Computed values

Compound, Symmetry, Theory, Remark, Result
FrBa2Cr2F11, I4/mmm, r2SCAN+U, -, mean spins with what they induce (Cr) 3 μB
BaIn2TiF8, "P2/m, #10", r2SCAN+U, -, field gradient Vzz (Ba) 9.82 ×10²¹ V/m²; field gradient's asymmetry (Ba) 0.07; quadrupole coupling size (Ba) 56.1 MHz; highest NQR line (Ba) 28.1 MHz; field gradient Vzz (In) 7.50 ×10²¹ V/m²; field gradient's asymmetry (In) 0.43
CaLaY2As4, "P2/m, #10", r2SCAN+rVV10, -, states at the Fermi level per eV per atom of its element (Ca 3d) 0.23; states at the Fermi level per eV per atom of its element (La 5d) 0.22; states at the Fermi level per eV per atom of its element (La 4f) 0.084; states at the Fermi level per eV per atom of its element (Y 4d) 0.16; states at the Fermi level per eV per atom of its element (As 4s) 0.003; states at the Fermi level per eV per atom of its element (As 4p) 0.71
Cu2AuGa, "P4/mmm, #123", r²SCAN, -, "electrons per atom (filled shells, Ga 4p) 2.7; band centre from the Fermi level (filled shells, Ga 4p) -4.24 eV"
VFe14Co, "Cmmm, #65", r²SCAN, -, formation energy -0.06 eV per atom
CsFePdF6, "P312, #149", r2SCAN+U, -, electron effective mass 22.00 electron masses
LuCoSi, "Pnma, #62", r²SCAN, "With all its spins parallel, the crystal lies 19 meV per spin above this order in r2SCAN, which is far less than in the model. So its spins don't follow the model, and none of these values can be relied on", mean spins with what they induce (Co) 0.59 μB
Rb2GeF6, P63mc, r²SCAN, -, nearest neighbours (Ge–F) 1.80 Å; nearest neighbours (Rb–F) 2.94 Å
HfRhAuZn, "I-4m2, #119", r²SCAN, -, mean Bader basin volume (Hf) 12.7 Å³; mean Bader basin volume (Rh) 18.4 Å³; mean Bader basin volume (Au) 20.4 Å³; mean Bader basin volume (Zn) 12.7 Å³
Zr6C5, "C2/m, #12", r²SCAN, -, states at the Fermi level per eV per atom of its element (Zr 4d) 0.33; states at the Fermi level per eV per atom of its element (C 2p) 0.090
K2Ni2Mo3O12, P21/c, r2SCAN+U, -, distance to the next valence band of its spin 0.00 eV; distance to the valence top of the other spin 0.13 eV
Mg6Sn2Ge, "P-3m1, #164", r²SCAN, -, electron mass (in the ab plane) 0.23 m_e; electron mass (along c) 0.82 m_e
C12H5Cl5, "P-1, #2", HSE06, -, calculated least direct gap 4.47 eV; calculated band gap with spin-orbit coupling 4.36 eV
Sb2Se, P1, r2SCAN+rVV10, -, electron mass within layers 0.31 m_e; electron density of states mass 0.42 m_e; effective density of conduction states at 300 K 6.8e+18 per cm³; distance to the next conduction band 0.57 eV; hole mass 0.28 m_e; hole mass within layers 0.44 m_e
TlInS, P21/m, r2SCAN+rVV10, -, states at the Fermi level 0.012 per eV per atom
Ga2GeO4, "Ama2, #40", r²SCAN, -, elastic constant (C44) 12.2 GPa; elastic constant (C55) 45.9 GPa; elastic constant (C66) 18.6 GPa